1. δ-Al3Ni2: PET-OMat-S (machine-learned potential) formation enthalpy -0.6 eV atom⁻¹; vs experimental value: formation enthalpy = -283 kJ/mol (δ, 298 K)
2. lanthanum yttriate (Imma, #74), under biaxial strain of -1% in the (100) plane: HSE06 unit-cell parameter a 6.045 angstrom, unit cell dimension b 8.588 angstrom, cell length c 5.847 angstrom, density 6.035 g/cm3, average nearest-neighbour interatomic distance 2.244 angstrom, d_min(La–first shell) 2.290 angstrom